ordered Zn$_{0.5}$Cd$_{0.5}$Pb$_{2}$O$_{3}$ [Cm], at the lattice parameters of ZnCdSn$_{4}$O$_{6}$; PBE; mean distance to the nearest neighbour 2.163 Å; mean distance from the Pb site to its 4 nearest neighbours 2.297 Å
Cu$_{2}$TiCo [Pmmm], at the lattice parameters of CoNiCu$_{2}$; PBEsol; mean distance to the nearest neighbour 2.388 Å; mean distance from the Ti site to its 12 nearest neighbours 2.510 Å
NbTe$_{2}$, 2D sheet; PBE; mean distance to the nearest neighbour 2.814 Å; height between the outermost atoms 4.249 Å; lattice constant a 3.389 Å; lattice constant b 6.661 Å; mean distance from the Nb site to its 8 nearest neighbours 2.906 Å
BaO$_{6}$BrCl [Cc], (010) biaxial strain, ε$_{∥}$ = +2.4%, ε$_{⊥}$ = 0; PBEsol; mean distance to the nearest neighbour 1.720 Å; shortest distance from Ba to its first shell of neighbours 2.772 Å; longest distance from Ba to its first shell of neighbours 3.035 Å
ordered W$_{0.5}$Mo$_{0.5}$S$_{2}$, 2D sheet, in-plane strain: -0.75%, biaxial; PBE; mean distance to the nearest neighbour 2.409 Å; height between the outermost atoms 3.150 Å; shortest distance from W to its first shell of neighbours 2.407 Å; longest distance from W to its first shell of neighbours 2.413 Å
Ge$_{2}$CO$_{6}$ [C222], at the lattice parameters of Si$_{2}$CO$_{6}$; PBE; mean distance to the nearest neighbour 1.507 Å; mean distance from the Ge site to its 4 nearest neighbours 1.697 Å
SnSi7 [P-4m2], on the lattice of GeSi7; PBE; mean distance to the nearest neighbour 2.359 Å; mean distance from the Sn site to its 4 nearest neighbours 2.513 Å
CeLaTe6, sheet, -0.5% biaxial strain in its plane; PBEsol; mean distance to the nearest neighbour 3.131 Å; height between the outermost atoms 9.207 Å; shortest distance from La to its first shell of neighbours 3.216 Å; longest distance from La to its first shell of neighbours 3.346 Å
rock salt GdS, (11$\bar{2}$0) biaxial strain, ε$_{∥}$ = +3%, ε$_{⊥}$ = 0; PBEsol; mean distance to the nearest neighbour 2.802 Å; shortest distance from Gd to its first shell of neighbours 2.802 Å; longest distance from Gd to its first shell of neighbours 2.843 Å
ordered WZrSe$_{3.5}$Te$_{0.5}$ [P3m1], at the lattice parameters of W$_{2}$Mo$_{2}$Se$_{7}$Te; rev-vdW-DF2; mean distance to the nearest neighbour 2.608 Å; mean distance from the Zr site to its 6 nearest neighbours 2.642 Å
orthorhombic NiGe, [100] axis strained by +2.4%, remaining dimensions unchanged; PBEsol; mean distance to the nearest neighbour 2.340 Å; shortest distance from Ge to its first shell of neighbours 2.340 Å; longest distance from Ge to its first shell of neighbours 2.498 Å
ZrWTe$_{4}$ [P$\bar{6}$m2], at the lattice parameters of WMoTe$_{4}$; rev-vdW-DF2; mean distance to the nearest neighbour 2.803 Å; mean distance from the Zr site to its 6 nearest neighbours 2.873 Å